Calculated properties

[HSE06 ΔSCF on r2SCAN geometries] amorphous In-Zn oxide (In:Zn = 1:5), O atom (of those within 4 Å) whose 1s level changes most at an O vacancy holding one H (charge +1) (remark: not checked against measurements; a learned potential made the glass; without the cell's charged background, about 0.2 eV higher per unit of positive charge; some sites include a lasting rearrangement of the glass): core-level O 1s binding-energy shift (relative to its element's mean in the defect-free film, mean over 6 sites) = 0.00 eV, core-level O 1s binding-energy shift (relative to its element's mean in the defect-free film, lowest of 6 sites) = -0.88 eV, core-level O 1s binding-energy shift (relative to its element's mean in the defect-free film, highest of 6 sites) = 0.68 eV
[LC-ωPBE-D3(BJ)/SMD//B3LYP-D4] Ge(SiH3)3-H + HF (Ge-H cleavage in water, SiGe cluster model), direct reaction in 1 M etchant without forming an adduct, 3 extra explicit solvent waters (remark: this method missed its lab check; the change with temperature is unreliable; ωB97M-V's barriers for Ge and SiGe are far above those from measured etch rates): log10 of the Eyring rate per bond in s⁻¹ (80 °C, 1 mol/L of etchant) = -10.7